First-principles data

[PET-MAD-S 1.6 (machine-learned potential)] Si4GeSn3 [P3m1], +1.6% biaxial strain in the (0001) plane, other dimensions held: energy relative to the unstrained cell = 5.936 meV/atom, mean in-plane stress, positive in tension = 2.221 GPa
[DFT-PBEsol] chalcopyrite zinc tin arsenide, ε_biax = -1.5% in the (001) plane: energy relative to the unstrained cell = 3.378 meV/atom, mean in-plane stress, positive in tension = -1.410 GPa
[r2SCAN+SOC] intermetallic SrAg₄Zn [P6̄m2], ε_biax = +2% in the (0001) plane: energy relative to the unstrained cell = 5.125 meV/atom, mean in-plane stress, positive in tension = 1.833 GPa
[MEAM (force field)] L10 CoPt, ε_biax = -0.75% in the (001) plane: energy relative to the unstrained cell = 1.506 meV/atom, mean in-plane stress, positive in tension = -2.411 GPa
[DFT (r2SCAN)] ordered Cs₀.₅Rb₀.₅PbBr₃ [P4/mmm], +2.4% shear deformation between [110] and [001]: energy relative to the unstrained cell = 0.321 meV/atom, shear stress = 0.103 GPa
[PBEsol+U] zinc chloride, two-dimensional structure, biaxial in-plane strain ε = +1.5%: energy relative to the unstrained cell = 2.778 meV/atom, mean in-plane stress, positive in tension = 0.914 N/m
[PET-OMat-S (machine-learned potential)] Ti₄InN₂S [P6̄m2], ε_biax = +1.2% in the (112̄0) plane: energy relative to the unstrained cell = 3.422 meV/atom, mean in-plane stress, positive in tension = 3.332 GPa
[PET-MAD-S 1.6+D3(BJ) (machine-learned potential)] C₁₇H₁₅NO₄ [P1], ε_biax = +2% in the (001) plane: energy relative to the unstrained cell = 0.203 meV/atom, mean in-plane stress, positive in tension = 0.165 GPa
[DFT (r2SCAN)] ordered Mg₀.₂₅Hg₀.₇₅Se₀.₇₅Te₀.₂₅ [P3m1], ε_biax = +1.5% in the (112̄0) plane: energy relative to the unstrained cell = 2.594 meV/atom, mean in-plane stress, positive in tension = 0.971 GPa
[DFT (r2SCAN)] iron gallium oxide (FeGaO₄) [I4₁md], ε_biax = -1.6% in the (001) plane (remark: doubtful): energy relative to the unstrained cell = 5.863 meV/atom
[DFT (r2SCAN)] Sc2OS2 [P4/nmm], +3.6% biaxial strain in the (001) plane: energy relative to the unstrained cell = 28.05 meV/atom, mean in-plane stress, positive in tension = 6.864 GPa
[DFT-PBEsol] ilmenite-type zinc metasilicate [R3̄], ε_biax = +1% in the (101̄0) plane: energy relative to the unstrained cell = 1.748 meV/atom, mean in-plane stress, positive in tension = 3.288 GPa